Computed values

When the (10-10) surface plane of Zr3PdAu2Zn3 (space group P-62m, #189) (19.3 Å thick) is calculated with GGA-PBEsol, the calculated bandgap energy is 0.00 eV. When Ca2HgBr6 (space group C2/m, #12) is calculated with HSE12s+SOC (remark: doubtful), the harmonic average of the effective mass of holes over crystal directions is 1.070 m_e.